{"formula": "ZrSi3O8", "sg": "Cmmm", "case": "using the GeSi3O8 cell parameters", "xc": "PET-OMat-S (machine-learned potential)", "remark": "without LO-TO splitting", "ω_max(Γ) [1/cm]": 1028}